Calculated properties

rhombohedral FeCo$_{6}$ in No. 148
functional: revTPSS
ρ$_{calc}$: 9.17 g cm⁻³
N(E$_{F}$): 0.89 per eV per atom